Relaxed structures from a DFT study of Cl on C's site in SiC (P63mc); 4H polytype, on the C site with 4 Si at 1.88 to 1.90 Å

They can include metastable forms, forms that only their symmetry keeps from distorting, and reference structures, such as a clean host or a free molecule. Many lattices were held, and may come from another functional. Learned potentials proposed many of the starting structures, and made any amorphous part.

A supercell with the defect (79 C, 1 Cl and 80 Si atoms, charge +1), relaxed in r2SCAN:
160
Lattice="-6.1558 10.6622 0 7.6948 -2.6655 -10.0772 -12.3116 -5.3311 0" pbc="T T T"
Si -0.004 -5.32 -10.072
Si -6.189 -0.041 -10.076
Si -3.073 -0.021 -10.066
Si 0.035 -0.039 -10.069
Si -7.745 2.654 -10.074
Si 1.583 2.657 -10.069
Si 0.003 5.344 -10.067
Si 3.07 5.329 -10.074
Si 1.59 -2.665 -10.04
Si 4.58 -2.651 -10.045
Si -4.911 2.493 -9.96
Si -1.23 2.484 -9.952
Si -3.077 6.03 -9.817
C -6.153 -5.319 -8.192
C -3.078 -5.332 -8.191
C -7.696 -2.665 -8.192
C -4.617 -2.661 -8.194
C -1.543 -2.666 -8.192
C 1.505 -2.635 -8.155
C 4.653 -2.634 -8.157
C -9.236 0 -8.187
C -6.164 -0.008 -8.189
C -3.075 -0.001 -8.19
C 0.002 0.005 -8.184
C 3.077 0.002 -8.188
C -10.771 2.664 -8.189
C -7.702 2.662 -8.188
C -4.632 2.652 -8.17
C -1.523 2.656 -8.165
C 1.547 2.669 -8.183
C -6.153 5.334 -8.191
C -0.002 5.333 -8.184
C -3.074 5.298 -8.124
Si -4.622 -6.222 -7.572
Si -3.078 -3.553 -7.574
Si -6.157 -3.549 -7.572
Si -0.004 -3.541 -7.551
Si -7.705 -0.895 -7.555
Si -4.62 -0.89 -7.565
Si -1.531 -0.895 -7.556
Si 4.623 -0.879 -7.557
Si -9.243 1.776 -7.556
Si -3.076 1.763 -7.55
Si 3.082 1.774 -7.555
Si -7.694 4.443 -7.567
Si 1.54 4.445 -7.552
Si -3.078 7.143 -7.605
Si 1.534 -0.882 -7.541
Si -6.189 1.757 -7.532
Si 0.031 1.762 -7.528
Si -1.535 4.449 -7.542
Si -4.619 4.45 -7.549
Si 0.001 7.121 -7.547
C -7.708 -6.215 -5.663
C -9.237 -3.553 -5.663
C -3.078 -3.552 -5.676
C -6.158 -3.549 -5.674
C -10.773 -0.888 -5.659
C -7.697 -0.888 -5.662
C -4.617 -0.874 -5.675
C -1.54 -0.887 -5.664
C -12.313 1.776 -5.654
C -9.236 1.777 -5.66
C -6.16 1.775 -5.655
C -3.078 1.782 -5.668
C -10.776 4.441 -5.672
C -7.686 4.436 -5.673
C -4.622 4.444 -5.665
C -1.535 4.443 -5.656
C -6.159 7.106 -5.66
C -3.082 7.122 -5.67
C 1.535 -0.88 -5.65
C 0 1.777 -5.649
Si -6.175 -5.337 -5.09
Si -4.617 -2.645 -5.088
Si -9.219 5.323 -5.094
Si -3.078 5.346 -5.052
Si -10.771 -2.662 -5.033
Si -7.702 -2.664 -5.047
Si -1.533 -2.665 -5.047
Si -12.31 0 -5.033
Si -9.235 -0.001 -5.035
Si -6.16 -0.001 -5.036
Si -3.074 0.005 -5.04
Si -0.002 -0.001 -5.028
Si 3.07 0.005 -5.036
Si -10.776 2.662 -5.043
Si -7.697 2.663 -5.038
Si -4.616 2.672 -5.041
Si -1.539 2.671 -5.032
Si -6.151 5.333 -5.042
Si -4.613 7.998 -5.043
Si -1.55 7.994 -5.048
C -7.7 -2.669 -3.158
C -4.616 -2.651 -3.178
C -6.152 -0.002 -3.155
C -3.08 0 -3.157
C -13.853 2.666 -3.152
C -7.691 2.664 -3.15
C -4.615 2.67 -3.163
C -12.327 5.322 -3.174
C -9.217 5.32 -3.178
C -6.155 5.328 -3.152
C -3.079 5.332 -3.158
C -7.692 7.993 -3.158
C -9.238 -5.332 -3.146
C -10.774 -2.666 -3.147
C -12.31 -0.001 -3.146
C -9.231 0 -3.147
C -0.007 -0.001 -3.144
C -10.771 2.666 -3.145
C -1.541 2.665 -3.149
C -4.62 7.997 -3.149
Si -10.771 6.219 -2.865
Si -10.781 -4.443 -2.518
Si -7.712 -4.438 -2.534
Si -12.314 -1.779 -2.517
Si -9.238 -1.778 -2.517
Si -6.171 -1.774 -2.525
Si -3.061 -1.771 -2.524
Si -13.852 0.883 -2.526
Si -10.77 0.88 -2.517
Si -7.688 0.883 -2.509
Si -4.615 0.899 -2.523
Si -1.544 0.891 -2.506
Si -15.396 3.55 -2.523
Si -12.317 3.537 -2.535
Si -9.227 3.537 -2.532
Si -6.148 3.551 -2.521
Si -3.077 3.556 -2.523
Si -7.677 6.225 -2.535
Si -4.611 6.221 -2.525
Si -6.154 8.886 -2.517
C -6.208 -1.774 -0.658
C -9.18 8.895 -0.654
C -10.789 -4.442 -0.625
C -12.31 -1.775 -0.625
C -9.236 -1.782 -0.624
C -13.85 0.875 -0.63
C -10.766 0.886 -0.624
C -7.681 0.881 -0.618
C -4.616 0.932 -0.649
C -1.547 0.899 -0.618
C -15.396 3.547 -0.626
C -12.324 3.521 -0.628
C -9.222 3.524 -0.631
C -6.15 3.556 -0.624
C -3.074 3.559 -0.627
C -13.878 6.215 -0.629
Cl -10.768 6.23 -0.619
C -7.666 6.221 -0.629
C -4.604 6.221 -0.628
C -6.156 8.882 -0.622
Si -10.778 -2.664 -0.002
Si -12.307 -0.005 -0.004
Si -9.22 -0.003 0
Si -0.022 0.002 0.001
Si -4.609 2.672 -0.004
Si -1.539 2.667 -0.003
Si -3.074 5.322 -0.001
